DFT results

The As_N defect (next to 6 Hf) in hexagonal Hf2Ti2AlN3 (P6_3/mmc) (doped with 16.7% arsenic) was studied in PBE, where its N(E) within ~0.4 eV of E_F equals 0.390 states/eV per atom.